{"compound": "ZnGa2S4", "space_group": "P-3m1", "system": "at 8 GPa", "method": "r²SCAN+D3(BJ)", "mean electron effective mass [m_e]": 0.44}
{"compound": "C8H18N2Te4", "space_group": "C2/m, no. 12", "method": "r²SCAN+D3(BJ)", "mean electron effective mass [m_e]": 1.29}
{"compound": "CH3F", "space_group": "P2_1/c, no. 14", "method": "TASK", "mean electron effective mass [m_e]": 1.25}
{"compound": "ordered Ga0.75Al0.25As", "space_group": "Cm, no. 8", "method": "DFT-r2SCAN", "mean electron effective mass [m_e]": 0.09}
{"compound": "Cs2Hg2Br2I3Cl", "space_group": "Pm, no. 6", "system": "+1.6% uniaxial strain along [001], other dimensions held", "method": "DFT-r2SCAN", "remark": "doubtful: the cell may not be fully relaxed", "mean electron effective mass [m_e]": 0.59}
{"compound": "Cs2SiS3", "space_group": "C2/m, no. 12", "system": "+1% uniaxial strain along [100]", "method": "DFT-r2SCAN", "mean electron effective mass [m_e]": 1.48}
{"compound": "Sn2MnTe2F2", "space_group": "P-4m2", "method": "DFT-r2SCAN", "mean electron effective mass [m_e]": 0.31}
{"compound": "Th4N2As2SO", "space_group": "C222, no. 21", "method": "DFT-r2SCAN", "mean electron effective mass [m_e]": 0.54}
{"compound": "C4O2Se4", "space_group": "P21/c", "method": "rVV10", "mean electron effective mass [m_e]": 1.73}
{"compound": "SrMg4O5", "space_group": "C2/m", "system": "+1.5% biaxial strain in the (001) plane", "method": "DFT-PBEsol", "mean electron effective mass [m_e]": 0.33}
{"compound": "InGaO3", "space_group": "Cmc21", "method": "r²SCAN+D3(BJ)", "mean electron effective mass [m_e]": 0.24}
{"compound": "NaCdAsO4", "space_group": "I-4, no. 82", "system": "on the lattice of NaZnAsO4", "method": "DFT (LDA)", "mean electron effective mass [m_e]": 0.39}